Calculated properties

Q: What does PET-OMat-S (machine-learned potential) give for Sn3ZrTe8 (R-3m, no. 166) (remark: without LO-TO splitting)?
A: The highest-frequency Γ mode without LO–TO splitting is 175 1/cm.

Q: What does optB88-vdW give for zirconium(IV) telluride (P-3m1, no. 164) ((0001) plane strained biaxially by +2.25%, remaining dimensions unchanged) (remark: without LO-TO splitting)?
A: The highest-frequency Γ mode without LO–TO splitting is 198 1/cm.

Q: What does GGA-PBEsol give for AuCa2As (Fm-3m, no. 225) (biaxially strained by +3% in the (110) plane) (remark: without LO-TO splitting)?
A: The highest-frequency Γ mode without LO–TO splitting is 196 1/cm.

Q: What does GGA-PBE give for ordered In0.25Ga0.75N (Pm, no. 6) (ε_[010] = -1%, uniaxial) (remark: without LO-TO splitting)?
A: The highest-frequency Γ mode without LO–TO splitting is 665 1/cm.

Task: estimate the DFT-LDA result for ordered In0.5Ga0.5Te (R-3m, no. 166) (remark: without LO-TO splitting).
Answer: highest-frequency Γ mode without LO–TO splitting 141 1/cm

In experiments on unstrained Ge (diamond, Fd-3m), the highest zone-centre phonon is 300.6 cm⁻¹ (Raman).
Task: estimate the PET-MAD-S 1.6 (machine-learned potential) result for 4H-germanium (P6_3/mmc, no. 194) (biaxially strained by -1.5% in the (10-10) plane) (remark: without LO-TO splitting).
Answer: highest-frequency Γ mode without LO–TO splitting 298 1/cm

Q: What does GGA-PBEsol give for CdKCsSe2 (P-4m2, no. 115) (remark: without LO-TO splitting)?
A: The highest-frequency Γ mode without LO–TO splitting is 144 1/cm.

Q: What does GGA-PBEsol give for AlGa2InP4 (Amm2, no. 38) (biaxially strained by -3% in the (100) plane) (remark: without LO-TO splitting)?
A: The highest-frequency Γ mode without LO–TO splitting is 439 1/cm.